{"compound": "Ni4Pd3Al", "space_group": "Fmmm, orthorhombic", "method": "DFT-r2SCAN", "lattice parameter a [Å]": 5.252, "unit cell dimension b [Å]": 5.245, "lattice parameter c [Å]": 14.59, "ρ_calc [g/cc]": 9.602, "avg. NN distance rNN [Å]": 2.585, "average bond length from Ni to its 12 closest atoms [Å]": 2.609}
{"compound": "CuZrP2", "space_group": "P4/nmm", "method": "DFT-r2SCAN", "lattice parameter a [Å]": 3.593, "lattice parameter c [Å]": 9.338, "ρ_calc [g/cc]": 5.969, "avg. NN distance rNN [Å]": 2.517, "separation of the closest pair of atoms [Å]": 2.408}